- diamond-cubic Ge (space group Fd-3m), interstitial Zn, at the measured lattice, charge +1, spin 1/2, about Td symmetry: DD-PBE0 on HSE06 geometries (remark: probably depends on the cell's size) integrated spin density summed over all Ge sites 0.79 electrons, integrated spin density summed over all Zn sites 0.21 electrons